Calculated properties

HSE06 predicts that Tl2SnH5F (I4mm) has a computed E$_g$ (direct) of 2.494 eV and a median energy of optical transitions of 6.261 eV.
vdW-DF-cx gives Sc$_2$Ta$_2$BC$_2$ (P1, No. 1) a density of states within about 0.4 eV of the Fermi energy of 0.418 states/eV per atom.